Simulation summary

| formula | symmetry | case | functional | remark | result |
|---|---|---|---|---|---|
| Fe3Co2 | - | (0001) film, about 8 Å thick ({111} on the underlying cubic axes), with Mn for the outermost Co | LDA | - | magnetic moment 2.6 μB per atom |
| ordered Mg<sub>0.4</sub>Zn<sub>0.2</sub>Cd<sub>0.4</sub>O | No. 8 | - | PBEsol | doubtful | hole mass (harmonic mean over directions) 0.592 m_e |
| LiAg<sub>2</sub>Cd | No. 225 | (110)-oriented surface, 11.7 Å thick layer | PBE+D3 | doubtful | density of states within about 0.2 eV of the Fermi level 0.339 states/eV per atom |
| ordered AlP<sub>0.4</sub>As<sub>0.6</sub> | No. 119 | (100)-oriented surface, 7.9 Å thick layer | WC | doubtful: it includes the strain energy of another functional's geometry | surface energy 0.9 J/m² |